Simulation summary

1. Al₅BN₆ in R3, no. 146, V_Al[0] (site 2 of 3), relative to the pure elements, supercell of 48 atoms: DFT-PBEsol E_form 8.3 eV